{"formula": "amorphous phase of Al₂SiO₅", "case": "reaction Si-O + NH3 → Si-NH2 + H-O of one molecule with one Si-O bond, at a representative 1.61 Å Si–O bond, attacked Si coordinated by 4 O, leaving O by 1 Si and 1 Al, Si–O–Al angle 150°", "xc": "r2SCAN+rVV10", "remark": "barely checked against measurements; a learned potential made the glass; other bonds change too; probably about 0.2 eV too low, to judge by coupled cluster on molecules; the search is unsure in glasses with a metal; the highest of 2 saddles; the attacked bond doesn't fully break; a higher saddle may lie on the way", "transition-state energy (relative to the free gas and the empty glass) [eV]": 2.43}
{"formula": "non-crystalline SiO₂ with 4.1 surface OH groups per square nanometer", "case": "reaction [C11H19O2]* + Ru(EtCp)2 → EtCp* + [C11H19O2]Ru(EtCp) (Ru(EtCp)2 = bis(ethylcyclopentadienyl)ruthenium) at a full inhibitor layer of 2,2,6,6-tetramethyl-3,5-heptanedione (enol) (bound by Hthd + OH* → C11H19O2* + H2O; 1.4 per nm²), 1.45 nm² of surface per supercell", "xc": "HSE06-D3(BJ)//r2SCAN+rVV10", "remark": "not checked against measurements; a structure isn't fully relaxed; from a constrained structure, not a true saddle; one patch of a glass that a learned potential made; the reference layer relaxed to a lower form; the slab has a lower form", "transition-state energy (relative to the separated reactants) [eV]": 7.79, "activation barrier (from the adsorbed state) [eV]": 8.69}